compound & space group & case & method & result \\
\hline
zircon-type LuVO4 & - & - & DFT (r2SCAN) & lowest zone-centre optic mode frequency (negative when imaginary) 96.91 1/cm; relative permittivity ε_r (electronic contribution, averaged over directions) 4.143; directionally averaged long-wavelength refractive index 2.035; double refraction (n_e − n_o) 0.179 \\
SrMgCu2Hg2 & P-3m1, no. 164 & - & HSE12s & lowest zone-centre optic mode frequency (negative when imaginary) 47.36 1/cm \\
SrCd2Bi2 & C2/m & on the lattice of SrZn2Bi2 & hybrid DFT (HSE06) & lowest zone-centre optic mode frequency (negative when imaginary) 42.35 1/cm \\
D022 VAl3 & - & -0.5% biaxial strain in the (110) plane & HISS & lowest zone-centre optic mode frequency (negative when imaginary) 238.7 1/cm \\